Simulation summary

compound & system & theory & remark & shortest bond length Si-Ni [Å] & longest bond length Si-Ni [Å] & bond length Si-Si [Å] & bond length Si-Si (to the adsorbate) [Å] \\
\hline
clean NiSi(010) surface (indexed in Pnma with b as the shortest axis) & surface Si atom (bonded to 4 Ni and Si, and to Si of the adsorbate; 0.2 Å above the adsorbate-free surface's top heavy atom) beside reacted SiMe3(NHSiMe3) (split into C3H9Si (on Si) and C3H10NSi (on Si)), coverage 0.44 per nm² & r2SCAN+rVV10 & the thin slab distorts; the surface is metastable, as it has a lower form; other products may be lower & 2.29 & 2.46 & 2.49 & 2.37 \\